First-principles data

(11$\bar{2}$0)-oriented Ti$_{2}$CoAl surface (R3m, no. 160), 8.5 Å thick layer by MACE-MPA-0 (machine-learned potential) => surface energy 1.48 J/m²
(110)-oriented Ta$_{2}$SnO$_{6}$ surface (C2/m, no. 12), 7.1 Å thick layer by r2SCAN meta-GGA (remark: doubtful: the cells may differ in a second way, such as a distortion that only some of them made, so their differences needn't come from the stated change) => calculated smallest direct gap 3.071 eV
CdZnTe2 (P3m1) by r2SCAN meta-GGA => volume 31.6 Å³ per atom
Ni$_{4}$In$_{3}$Bi$_{3}$ (Pm, no. 6), Ni-site Mn (Mn$_\text{Ni}$) (site 3 of 4), doped with 12.5% manganese by HSE06 hybrid DFT => density of states within about 0.4 eV of the Fermi level 0.390 states/eV per atom, spin polarisation near the Fermi level -3.08 %, net spin moment of the cell 4.48 μB, largest spin moment on one atom 4.517 μB
(0001)-oriented Ni3Ti-type TiPt$_{3}$ surface, 15.7 Å thick layer by HSEsol => calculated band gap 0.00 eV
RhPtGe2 (Pmn21) by HSE06 hybrid DFT (remark: doubtful: it includes the strain energy of another functional's geometry) => energy of formation -0.73 eV per atom
SiO2 (P6222) by r2SCAN meta-GGA => lattice constant a 5.062 Å, lattice constant c 5.544 Å, density 2.433 g/cm³, mean distance to the nearest neighbour 1.609 Å, mean distance from Si to its 4 nearest neighbours 1.609 Å [measured: a = 4.999, c = 5.459 Å (β-quartz), density 2.533 g/cm³ (β-quartz)]
Sb$_{2}$AsS$_{2}$ (C2/m, no. 12), Sb-site Ni (Ni$_\text{Sb}$) (3-fold site), substitution level 1/12 by r2SCAN meta-GGA (remark: doubtful: it includes the strain energy of another functional's geometry) => substitution energy 1.40 eV
Pt$_{3}$Pd$_{3}$Ge$_{2}$Si (P$\bar{6}$, no. 174) by DFT-LDA (remark: doubtful: it includes the strain energy of another functional's geometry) => energy of formation -0.57 eV per atom
(110)-oriented MnIr$_{4}$ surface (I4/m, no. 87), 12.7 Å thick layer by HSE06 hybrid DFT (remark: not the ground state) => net moment 0.84 μB per atom
MoPd12 (Im-3), (001) surface, 7.3 Å film by WC (remark: doubtful) => work function 5.01 eV
Ti2Cr2C3 (C2/m), (001) surface, 4.8 Å film by HSE06 hybrid DFT (remark: doubtful: a missing or small moment may come from starting with too little spin, or none) => work function 4.23 eV